Computed values

MgCdZnO3 (P3m1) by DFT-PBE (remark: doubtful) → hole mass (harmonic mean over directions) 1.116 m_e